First-principles data

RhMgSr₂O₆ [I4/m, tetragonal] by PBEsol (remark: not the ground state; doubtful; without LO-TO splitting) → top zone-centre optical mode 725 1/cm
Au₂GeSb [Pmmn, orthorhombic] by PET-MAD-S 1.6 (machine-learned potential) (remark: without LO-TO splitting) → top zone-centre optical mode 185 1/cm